formula	case	functional	remark	result
Si30C10O55H30 model of organosilicate glass (SiCOH) with a methyl-to-silicon ratio of 1:3	reaction Si-CH3 + CH3OH → Si-OCH3 + CH4 of one molecule with one Si-CH3 bond, a single 1.83 Å bond, picked for its low product energy, between the attacked Si (bound to 3 O, 1 C) and the leaving C (bound to 3 H, 1 Si, angles to the bond 110°, 111°, 112°)	r2SCAN+rVV10	the glass is a bond-switching model	calculated gap of the cell at Γ (before the molecule comes) 6.20 eV; calculated gap of the cell at Γ (with the molecule beside it, before it reacts) 5.02 eV; calculated gap of the cell at Γ (at the transition state) 5.17 eV; calculated gap of the cell at Γ (in the product) 5.71 eV
Hf2Si2O5N2 in non-crystalline form	reaction Si-O + NH3 → Si-NH2 + H-O of one molecule with one Si-O bond, for a typical Si–O bond of 1.65 Å, with 2 O and 2 N neighbors on the attacked Si and 1 Si and 2 Hf on the leaving O, whose other bonds make angles of 85° and 133° with this bond	r2SCAN+rVV10	a learned potential made the glass	calculated gap of the cell at Γ (before the molecule comes) 3.65 eV; calculated gap of the cell at Γ (with the molecule beside it, before it reacts) 3.63 eV; calculated gap of the cell at Γ (in the product) 3.77 eV